Crystal, Case, Functional, Remark, ΔE vs. bulk m-phase (P21/c) and free H2O at 0 K [meV per cation], E(parent bulk) − E(monoclinic P21/c bulk) [meV per cation]
a free-standing (010) film of 6 cation layers cut from antipolar orthorhombic (Pbca) ZrO2, "indexed on a 10.1 × 5.3 × 5.1 Å cell, with 2 H2O taken up on each face per 51 Å² cell", one-shot HSE06 on r2SCAN+rVV10 orbitals and geometries, not checked against measurements, 155.6, 54.5